First-principles data

At the HSE06 on r²SCAN geometries level, an O atom (bonded to 1 In, 1 Ga and 1 Zn at 1.81 to 2.21 Å) in amorphous InGaZnO4 (a-InGaZnO4) (defect-free, quenched sample 4) (remark: such values missed their lab check; a learned potential made the glass) shows a ¹⁷O quadrupole coupling constant (C_Q) of 4.75 MHz.